First-principles data

* an N vacancy near the interface of Si3N4 on GaN(1-100), 3.5 Å into the amorphous Si3N4 from interface 2, at a site bonded to 3 Si, Fermi level at the VBM of GaN, against N2 molecules: DFT-HSE06 (remark: one site in one model; the defect moves or rebonds away from this site; not checked against measurements) defect formation energy in charge state -1 7.61 eV